When an ultrathin sheet of MoSSe in Pnma, orthorhombic (number of layers: 2) is calculated with DFT-LDA, the ionization potential (IP) is 5.48 eV.
When a (100)-oriented InAl$_{2}$P$_{2}$As surface in Imm2, orthorhombic (8.0 Å thick film) is calculated with HSE06 hybrid DFT, the ionization potential (IP) is 5.90 eV.
When a (11$\bar{2}$0)-oriented Ge$_{2}$SiC surface in P3m1, trigonal (8.7 Å thick film) is calculated with DFT (PBEsol), the ionization potential (IP) is 4.52 eV.
When a (11$\bar{2}$0)-oriented CdHgSTe surface in P3m1, trigonal (8.7 Å thick film) is calculated with r2SCAN meta-GGA, the ionization potential (IP) is 5.57 eV.
When an ultrathin sheet of ordered WTe$_{1.5}$S$_{0.5}$ is calculated with WC (remark: doubtful), the ionization potential (IP) is 4.65 eV.
When an ultrathin sheet of LiOH is calculated with HSE06@PBE, the ionization potential (IP) is 6.58 eV.
When a (11$\bar{2}$0)-oriented ordered MgTe$_{0.25}$Se$_{0.75}$ surface in R3m, rhombohedral (6.5 Å thick film) is calculated with HSE06 hybrid DFT, the ionization potential (IP) is 6.25 eV.
We ran HSE06@PBE on the (10-10) surface of wurtzite BeO in P63mc (9.3 Å film) and found that its ionization potential (IP) is 8.41 eV.
When a (10$\bar{1}$0)-oriented cinnabar HgTe surface (13.7 Å thick film) is calculated with HSE06@PBE, the ionization potential (IP) is 5.18 eV. When HgTe (F-43m) is measured, the ionisation energy is 5.5 eV (photoelectric threshold).
When a sheet of BiSbSeTe2 in C2/m (2 layers) is calculated with HSE06@PBE, the ionization potential (IP) is 5.16 eV.
We ran PBE0@PBE on a (11-20) film of Al4PAs2Sb (about 8 Å thick (on the ordered crystal's own axes), with N for the outermost Sb) and found that its ionization potential (IP) is 5.96 eV.
When a (110)-oriented chalcopyrite CuGaS$_{2}$ surface (9.5 Å thick film) is calculated with rVV10, the ionization potential (IP) is 5.50 eV.
When a (11$\bar{2}$0)-oriented GaInAsSb surface in P3m1, trigonal (8.6 Å thick film) is calculated with HSE06 hybrid DFT, the ionization potential (IP) is 5.26 eV.
When a (010)-oriented SnGe$_{4}$Si surface in Imm2, orthorhombic (8.2 Å layer with hydrogen surface passivation) is calculated with HSE06 hybrid DFT, the ionization potential (IP) is 4.75 eV.
When an ultrathin sheet of alpha-SnO (thickness 1 layer) is calculated with r²SCAN+rVV10, the ionization potential (IP) is 5.85 eV. Experiment gives SnO (P4/nmm) an ionisation energy of 4.65 eV (film, p-type, measured in air, photoelectron spectroscopy in air).
We ran DFT (PBEsol) on an ultrathin sheet of MoSeTe (remark: doubtful) and found that its ionization potential (IP) is 4.84 eV.
We ran PBE+D3 on a (11$\bar{2}$0)-oriented ZnHgSTe surface in P3m1, trigonal (8.6 Å thick film) and found that its ionization potential (IP) is 5.56 eV.
When a (010)-oriented BiSb$_{3}$Se$_{2}$Te$_{4}$ surface in Cm, monoclinic (6.3 Å thick film) is calculated with DFT-LDA, the ionization potential (IP) is 5.08 eV.
We ran DFT-LDA on the (100) surface of InGa4As5 in I-4 (13.7 Å film) and found that its ionization potential (IP) is 5.08 eV.
When an ultrathin sheet of HfSe$_{2}$ is calculated with DFT (PBEsol), the ionization potential (IP) is 5.46 eV.
When the (010) surface of TlVO3 in Pbcm (5.5 Å film) is calculated with AM05, the ionization potential (IP) is 6.87 eV.
When an ultrathin sheet of ScBiSb$_{2}$Se$_{3}$Te$_{3}$ in Pm, monoclinic (number of layers: 2) is calculated with vdW-DF-C09 (remark: doubtful), the ionization potential (IP) is 5.60 eV.
We ran r2SCAN meta-GGA on the (11-20) surface of wurtzite AlAs in P63mc (8.1 Å film) and found that its ionization potential (IP) is 5.80 eV. Experiment gives AlAs (F-43m) an ionisation energy of 6 eV.
We ran HSE06@PBE on an ultrathin sheet of PbSn$_{3}$O$_{4}$ in Pmm2, orthorhombic (number of layers: 2) (remark: doubtful) and found that its ionization potential (IP) is 5.43 eV.